DFT results

## Ce1 H6 La1 in R3̄m
DFT (PBE) results
volume: 10.4 Å³ per atom

## Cs1 O1 Rb1 in F4̄3m, -1% biaxial strain in the (001) plane
DFT (PBE) results
remark: doubtful
hole mass (harmonic mean over directions): 2.314 m_e

## Ge3 N8 Si3 in R3̄m, +1.5% biaxial strain in the (0001) plane, other dimensions held
DFT (PBE) results
remark: doubtful
energy relative to the unstrained cell: 8.096 meV/atom

## Pt2 S6 Sn1 in P3̄m1, +2% biaxial strain in the (0001) plane
PET-OMat-S+D3(BJ) (machine-learned potential) results
volume: 19.2 Å³ per atom

## Mg2Co in P6222
WC results
magnetic moment: 0.33 μB per atom

## Al1 In5 N6 in P31m
PET-OMat-S (machine-learned potential) results
elastic constant C44: 56.14 GPa
Poisson's ratio (Hill average): 0.292
Vickers hardness (empirical estimate): 9.530 GPa
longitudinal speed of sound in a polycrystal: 5.834 km/s
transverse speed of sound in a polycrystal: 3.163 km/s
elastic Debye temperature: 425.8 K

## Ge2 Nb1 Si2 Ta1 Ti2 in Pmm2, -1% biaxial strain in the (010) plane
PET-OMAD-S (machine-learned potential) results
energy relative to the unstrained cell: 3.458 meV/atom
mean in-plane stress, positive in tension: -3.671 GPa

## Ga2 In1 P1 Sb2 in P3m1
DFT (PBEsol) results
volume: 27.6 Å³ per atom

## SrCdPF in P4/nmm
rVV10 results
shear modulus (Hill average): 27.89 GPa
Young's modulus (Hill average): 71.51 GPa
elastic constant C11: 118.0 GPa
elastic constant C12: 24.34 GPa
elastic constant C13: 36.42 GPa

## As1 Cr3 F12 in Im3̄m
PBE+U results
formation energy: -2.84 eV per atom

## Ge2 Si1 Sn1 in P4̄m2
LAK results
computed band gap: 0.36 eV

## Ge2HfN4 in R3m
PET-OMAD-S (machine-learned potential) results
formation energy: -0.54 eV per atom

## rock-salt YN in Fm3̄m
DFT (PBEsol) results
bulk modulus: 171 GPa

## Ir1 O4 Ta1 in Cmmm
DFT (PBEsol) results
volume: 11.2 Å³ per atom

## Mg2ZnGe in Cmcm
SevenNet-0 (machine-learned potential) results
remark: doubtful: it relaxed to a cell whose proportions differ from the given one's by over 8%; without LO-TO splitting
highest zone-center phonon: 231 cm⁻¹

## YHF2 in P4/mmm
MS2 results
volume: 20.0 Å³ per atom